Formula, Case, Functional, Shortest C-Ir distance [Å], Bader charge of the C solute [e], Voronoi volume of the C solute [Å³]
"C_i at the asymmetric Σ27 GB of fcc Ir, (1 -4 1)/(-11 -4 5), θ = 35.4°", "site ranked 105 of 148 by stability with a machine-learned interatomic potential (1 = most stable), 1.06 solute atoms/nm²", DFT (r2SCAN), 1.98, -0.64, 8.8